Simulation summary

At the r2SCAN+rVV10 level, the band of the Si-O stretch of OH bonded to In and Si (one mode per cell) at the reacting site after the step In-O-H* + HfCl4 → In-O-HfCl3* + HCl (earlier: InMe3 binds at O-H and loses Me as CH4, then H2O replaces the grafted group's Me with OH, releasing CH4 (twice)) on OH-terminated α-cristobalite SiO<sub>2</sub>(101) with 4.9 single Si-OH groups per nm² (computational cell 1.6 nm² in area) (remark: the product may have lower forms) shows a mean bond length ⟨r⟩ of the stretching bonds of 1.665 Å, a Cartesian interatomic force constant along the bond of 19.9 eV/Å² and a relative weight of the specified vibration in the band of 73 %.